DFT results

r²SCAN predicts that Ca₃InN₃ (space group P6₃/m) has a 5s-projected electron count per In site in the occupied bands of 1.0, a centroid of the occupied In 5s PDOS (E_VBM = 0) of -5.90 eV, a 5p-projected electron count per In site in the occupied bands of 1.5, a centroid of the occupied In 5p PDOS (E_VBM = 0) of -3.84 eV, a 2p-projected electron count per N site in the occupied bands of 4.6 and a centroid of the occupied N 2p PDOS (E_VBM = 0) of -1.20 eV.

r2SCAN+rVV10 predicts that Rb2HgPoS (space group P21/m) has a 3p-projected electron count per S site in the occupied bands of 5.2 and a centroid of the occupied S 3p PDOS (E_VBM = 0) of -1.24 eV.

r²SCAN gives CuRh(SO4)2 (space group C2/m) a 2p-projected electron count per O site in the occupied bands of 4.6 and an occupied O 2p band center relative to the Fermi level of -5.82 eV.

r2SCAN+rVV10 predicts that C₁₆H₈Cl₂N₂O₂S₂ (space group P-1) has a 2p-projected electron count per N site in the occupied bands of 3.3, a centroid of the occupied N 2p PDOS (E_VBM = 0) of -6.70 eV, a 3p-projected electron count per S site in the occupied bands of 3.7, a centroid of the occupied S 3p PDOS (E_VBM = 0) of -4.33 eV, a 3p-projected electron count per Cl site in the occupied bands of 5.1 and a centroid of the occupied Cl 3p PDOS (E_VBM = 0) of -4.24 eV.

r2SCAN+rVV10 gives C₁₂H₃₄Gd₂N₂O₂₆P₄ (space group P-1) a 2p-projected electron count per O site in the occupied bands of 4.9 and a centroid of the occupied O 2p PDOS (E_VBM = 0) of -3.07 eV.

r²SCAN gives FrZnF₃ (space group Pm-3m) a 3d-projected electron count per Zn site in the occupied bands of 10, a centroid of the occupied Zn 3d PDOS (E_VBM = 0) of -3.52 eV, a 2p-projected electron count per F site in the occupied bands of 5.8 and a centroid of the occupied F 2p PDOS (E_VBM = 0) of -1.76 eV.

r²SCAN predicts that Sc3ZnC (space group Imma) has a 3d-projected electron count per Sc site in the occupied bands of 1.9, an occupied Sc 3d band center relative to the Fermi level of -1.54 eV, a 3d-projected electron count per Zn site in the occupied bands of 9.9, an occupied Zn 3d band center relative to the Fermi level of -6.78 eV, a 2p-projected electron count per C site in the occupied bands of 3.6 and an occupied C 2p band center relative to the Fermi level of -2.28 eV.

r²SCAN gives AcPaPt₂Ge₂ (space group P-3m1) a 4p-projected electron count per Ge site in the occupied bands of 2.9 and an occupied Ge 4p band center relative to the Fermi level of -3.04 eV.

r²SCAN predicts that tin(IV) oxide (space group Pbcn) has a 5s-projected electron count per Sn site in the occupied bands of 0.6, a centroid of the occupied Sn 5s PDOS (E_VBM = 0) of -6.47 eV, a 5p-projected electron count per Sn site in the occupied bands of 0.9, a centroid of the occupied Sn 5p PDOS (E_VBM = 0) of -3.69 eV, a 2p-projected electron count per O site in the occupied bands of 5.0 and a centroid of the occupied O 2p PDOS (E_VBM = 0) of -2.25 eV.

r2SCAN+U predicts that Cs₂NaUBr₆ (space group Fm-3m) has a 5p-projected electron count per Cs site in the occupied bands of 6.0, a centroid of the occupied Cs 5p PDOS (E_VBM = 0) of -9.16 eV, a 6d-projected electron count per U site in the occupied bands of 1.8, a 5f-projected electron count per U site in the occupied bands of 3.2, a centroid of the occupied U 5f PDOS (E_VBM = 0) of -0.13 eV and a 4p-projected electron count per Br site in the occupied bands of 5.5.

r2SCAN+rVV10 predicts that Rb2US2Cl4 (space group C2/m) has a 4p-projected electron count per Rb site in the occupied bands of 6.0, a centroid of the occupied Rb 4p PDOS (E_VBM = 0) of -9.46 eV, a 6d-projected electron count per U site in the occupied bands of 2.9, a 5f-projected electron count per U site in the occupied bands of 2.7, a centroid of the occupied U 5f PDOS (E_VBM = 0) of -0.97 eV and a 3p-projected electron count per S site in the occupied bands of 4.3.

r²SCAN gives La₂FeN₂ (space group I4/mmm) a 5d-projected electron count per La site in the occupied bands of 1.7, an occupied La 5d band center relative to the Fermi level of -2.64 eV, a 4f-projected electron count per La site in the occupied bands of 0.2, an occupied La 4f band center relative to the Fermi level of -2.26 eV, a 3d-projected electron count per Fe site in the occupied bands of 6.4 and an occupied Fe 3d band center relative to the Fermi level of -2.71 eV.